DFT results

When Wadsley–Roth Nb₁₂WO₃₃ is calculated with r2SCAN, the B/G is 2.49, the longitudinal wave speed c_L is 7.41 km s⁻¹, the speed of sound (transverse waves) is 3.79 km s⁻¹, the Debye sound velocity v_D is 4.25 km s⁻¹, the T_Debye is 526 K and the κ_ph,min is 1.4 W/(m·K).

We ran r2SCAN on Ba₆NiPd₂Au in R3 (remark: metallic, and in good metals electrons carry most of the heat) and found that its B/G is 2.21, its longitudinal wave speed c_L is 2.46 km s⁻¹, its speed of sound (transverse waves) is 1.31 km s⁻¹, its Debye sound velocity v_D is 1.46 km s⁻¹, its T_Debye is 127 K and its κ_ph,min is 0.24 W/(m·K).

We ran r2SCAN+rVV10 on SrCoZnP in P4/nmm (remark: metallic, and in good metals electrons carry most of the heat) and found that its B/G is 3.19, its longitudinal wave speed c_L is 4.03 km s⁻¹, its speed of sound (transverse waves) is 1.90 km s⁻¹, its Debye sound velocity v_D is 2.14 km s⁻¹, its T_Debye is 235 K and its κ_ph,min is 0.60 W/(m·K).

We ran r2SCAN on HfTa₁₄Nb in Cmmm (remark: metallic, and in good metals electrons carry most of the heat) and found that its B/G is 3.22, its longitudinal wave speed c_L is 4.13 km s⁻¹, its speed of sound (transverse waves) is 1.94 km s⁻¹, its Debye sound velocity v_D is 2.18 km s⁻¹, its T_Debye is 247 K and its κ_ph,min is 0.64 W/(m·K).

We ran r2SCAN on Sc₆GeS₄ in Cmcm (remark: metallic, and in good metals electrons carry most of the heat) and found that its B/G is 2.00, its longitudinal wave speed c_L is 6.54 km s⁻¹, its speed of sound (transverse waves) is 3.58 km s⁻¹, its Debye sound velocity v_D is 3.99 km s⁻¹, its T_Debye is 447 K and its κ_ph,min is 1.1 W/(m·K).

We ran r2SCAN on HfZr₂NiIr₂Ga₃ in Amm2 (remark: metallic, and in good metals electrons carry most of the heat) and found that its B/G is 2.47, its longitudinal wave speed c_L is 4.82 km s⁻¹, its speed of sound (transverse waves) is 2.47 km s⁻¹, its Debye sound velocity v_D is 2.77 km s⁻¹, its T_Debye is 324 K and its κ_ph,min is 0.84 W/(m·K).

We ran r2SCAN on PdCu₆Au in P4/mmm (remark: metallic, and in good metals electrons carry most of the heat) and found that its B/G is 2.78, its longitudinal wave speed c_L is 4.69 km s⁻¹, its speed of sound (transverse waves) is 2.31 km s⁻¹, its Debye sound velocity v_D is 2.59 km s⁻¹, its T_Debye is 331 K and its κ_ph,min is 0.95 W/(m·K).

We ran r2SCAN+rVV10 on GaV₂Te₄ in C2/m (remark: metallic, and in good metals electrons carry most of the heat) and found that its B/G is 2.13, its longitudinal wave speed c_L is 3.43 km s⁻¹, its speed of sound (transverse waves) is 1.84 km s⁻¹, its Debye sound velocity v_D is 2.06 km s⁻¹, its T_Debye is 208 K and its κ_ph,min is 0.45 W/(m·K).

We ran r2SCAN on Zr4AlSi in P4/mcc (remark: metallic, and in good metals electrons carry most of the heat) and found that its B/G is 1.60, its longitudinal wave speed c_L is 6.09 km s⁻¹, its speed of sound (transverse waves) is 3.56 km s⁻¹, its Debye sound velocity v_D is 3.95 km s⁻¹, its T_Debye is 431 K and its κ_ph,min is 0.99 W/(m·K).

When TiBe12 in I4/mmm is calculated with r2SCAN (remark: metallic, and in good metals electrons carry most of the heat), the B/G is 0.89, the longitudinal wave speed c_L is 11.7 km s⁻¹, the speed of sound (transverse waves) is 7.87 km s⁻¹, the Debye sound velocity v_D is 8.60 km s⁻¹, the T_Debye is 1252 K and the κ_ph,min is 3.7 W/(m·K). In experiments on TiBe12 (I4/mmm), the longitudinal speed of sound is 11.6 km/s (ceramic, ultrasonic velocity) and the transverse speed of sound is 7.5 km/s.

We ran r2SCAN on Zn3Ta14S24 in P1 and found that its B/G is 1.78, its longitudinal wave speed c_L is 4.82 km s⁻¹, its speed of sound (transverse waves) is 2.73 km s⁻¹, its Debye sound velocity v_D is 3.04 km s⁻¹, its T_Debye is 344 K and its κ_ph,min is 0.83 W/(m·K).

When CrNiAl₂ in P4/mmm is calculated with r2SCAN (remark: metallic, and in good metals electrons carry most of the heat), the B/G is 1.61, the longitudinal wave speed c_L is 6.54 km s⁻¹, the speed of sound (transverse waves) is 3.81 km s⁻¹, the Debye sound velocity v_D is 4.23 km s⁻¹, the T_Debye is 537 K and the κ_ph,min is 1.4 W/(m·K).